First-principles data

At the optB88-vdW on rev-vdW-DF2 geometries level, an ordered monolayer of the phosphonic acid C6H2F5O3P (R-PO(OH)2 → RPO3H* + ½ H2, R = pentafluorophenyl) on bare Pt(111) surface (remark: this kind of calculation missed its lab check; at one density or more, includes a rearrangement of the surface) shows a most favourable monolayer density in terms of energy per molecule (of 3, 3.75 and 4.28) of 3.75 molecules/nm².